Calculated properties

Crystal  Space group  Case  Theory  Remark  Result
titanium zirconium tantalum selenide TiZr$_2$TaSe$_8$  #12  -  MS1  -  density of states within about 0.4 eV of the Fermi level 0.336 states/eV per atom
Ag2Sn3SiAs6  P1  -  PET-MAD-S 1.6 (machine-learned potential)  -  shear modulus (Hill average) 21.26 GPa; Young's modulus (Hill average) 56.50 GPa; highest zone-centre vibration of the computed cell 370.4 cm⁻¹; energy of mixing from AgSn2As3 and AgSi2As3 in the Cc structure 7.310 meV/atom; Poisson's ratio (Hill average) 0.329; longitudinal speed of sound in a polycrystal 3.894 km/s
BaMg2As2  I4/mmm  neutral As vacancy, 45-atom cell  AM05  -  theoretical widest gap near the Fermi level 0.534 eV; theoretical gap between filled and empty levels 0.000 eV
HfSn$_2$GeO$_8$(010)  #65  thickness t = 10.0 Å  HSE06  -  surface energy 1.22 J/m²
tantalum tungsten molybdenum nitride TaW$_3$Mo$_2$N$_6$  #156  Cr$_{\mathrm{Mo}}$ (site 1 of 2), with 25% chromium  LDA  -  density of states within about 0.4 eV of the Fermi level 0.723 states/eV per atom; net spin moment of the cell 0.000 μB; largest spin moment on one atom 0.000 μB; spin polarisation near the Fermi level 3.77 %
2H-TaSe$_2$  -  I$_{\mathrm{Se}}$, 1 of 16 replaced  OFR2  doubtful: the cells may differ in a second way, such as a distortion that only some of them made, so their differences needn't come from the stated change  density of states within about 0.4 eV of the Fermi level 0.522 states/eV per atom
La$_4$Te$_2$SeS$_5$  #1  -  r²SCAN  -  formation energy -1.96 eV per atom
gallium aluminum chloride GaAlCl$_4$  #14  O$_{\mathrm{Cl}}$ (site 2 of 4), 1 of 16 replaced  r2SCAN+rVV10  -  lattice constant a 7.113 Å; lattice constant b 9.353 Å; lattice constant c 11.91 Å; mean distance from the doped site to its nearest neighbour 1.752 Å; change in volume per atom -1.515 %
CaZnGa$_3$ intermetallic  #107  (100) slab, thickness t = 6.2 Å  r²SCAN  -  mean distance to the nearest neighbour 2.673 Å; distance between the film's outermost nuclei 4.716 Å; shortest distance between two atoms 2.514 Å
CdHg2Se2Te  Cmc21  (110) surface, 13.2 Å film  HSE06  -  theoretical smallest direct gap 1.317 eV
Cr$_3$TeSe$_8$  #164  -  rev-vdW-DF2  -  density of states within about 0.4 eV of the Fermi level 0.563 states/eV per atom; spin polarisation near the Fermi level 45.14 %; shear modulus (Hill average) 20.36 GPa; Young's modulus (Hill average) 53.26 GPa; elastic constant C11 102.5 GPa; elastic constant C12 35.01 GPa
Ga$_4$N$_3$As(010)  #8  thickness t = 5.0 Å  PBEsol  -  surface energy 0.89 J/m²
Pd3In  Pm-3m  Rh substituting for Pd, 1 in 24  PBEsol  -  substitution energy 0.72 eV
Sc$_4$RuCo intermetallic  #97  -  PBEsol  without LO-TO splitting  highest zone-center phonon frequency 256 cm⁻¹
CrRh3  -  (100) film, about 8 Å thick, with Pt for the outermost Cr  LDA  -  density of states within about 0.2 eV of the Fermi level 1.329 states/eV per atom
Hf2Zr3C2N3  Cm  neutral N interstitial, 30-atom cell  HSE06  -  density of states within about 0.4 eV of the Fermi level 0.208 states/eV per atom